{"formula": "BaPbSn2S4", "sg": "C2/m", "xc": "PBE0@PBE", "calculated band gap [eV]": 1.81}
{"formula": "In3P2Sb", "sg": "Imm2", "case": "(010) surface, 13.1 Å film", "xc": "PBEsol", "calculated band gap [eV]": 0.36}
{"formula": "ordered Hf₀.₅Zr₀.₅O₂", "sg": "P2₁/m", "xc": "PBE0@PBE", "calculated band gap [eV]": 6.95}
{"formula": "CeTe₃", "sg": "Cmcm", "case": "nanosheet, layer number N = 1", "xc": "PBE+D3(BJ)", "calculated band gap [eV]": 0.00}